According to r²SCAN, the neutral point defect V_La (next to 2 Ir) in La5IrGa2 in Pbam, orthorhombic (32-atom cell) has a maximum host-atom displacement of 0.681 angstrom.
According to r²SCAN, a neutral Ca interstitial in Ca6ZrSe8 in Fm-3m (30-atom cell) has a maximum host-atom displacement of 0.151 angstrom.
According to r²SCAN, the neutral point defect Hf_i in MgY2HfO6 in R3, rhombohedral (40-atom cell) has a maximum host-atom displacement of 1.942 angstrom.
At the r2SCAN+D3(BJ) level, the neutral point defect Nb_i in NbMoSe4 in R3m, rhombohedral (24-atom cell) shows a maximum host-atom displacement of 0.163 angstrom.